compound	symmetry	case	method	result
Sc3S2	R-3m	(11-20) surface, 3.6 Å film	r²SCAN	specific surface energy 1.2 J/m^2
Fe2PtNi	I4/mmm	(100) surface, 7.3 Å film	PBEsol	electronic DOS in a window of about ±0.2 eV centered on the Fermi energy 1.077 states/eV per atom; DOS spin polarization near E_F -56.95 %; maximum local spin moment 3.023 μB
Ta3W2Mo	Cmmm, orthorhombic	(010) slab, 6.8 Å slab	r²SCAN	specific surface energy 3.1 J/m^2
Mo3P	C2, monoclinic	P-site As (AsP), 1-in-8 replacement	PET-MAD-S 1.6 (machine-learned potential)	substitutional energy 1.3 eV
brownmillerite Ca2Al2O5	-	Al-site Be (BeAl) (4-fold site), 1-in-8 replacement	HSE06	theoretical widest band gap in the vicinity of the Fermi level 5.409 eV; theoretical HOMO-LUMO energy gap ΔE_HL 0.000 eV
ScNbCo2	P4/mmm	(110) surface, 8.6 Å film	MGGAC	electronic DOS in a window of about ±0.2 eV centered on the Fermi energy 0.610 states/eV per atom; DOS spin polarization near E_F 20.32 %; maximum local spin moment 1.405 μB
Pb2HfSnO6	R3, rhombohedral	neutral vacancy on the Pb sublattice (VPb) (site 1 of 2), 30-site supercell, all Δμ = 0 relative to the elemental phases	r²SCAN	ΔE_f 4.6 eV
IrF3	R-3c	(11-20) surface, 7.4 Å film	HISS+SOC	VBM depth below vacuum 8.5 eV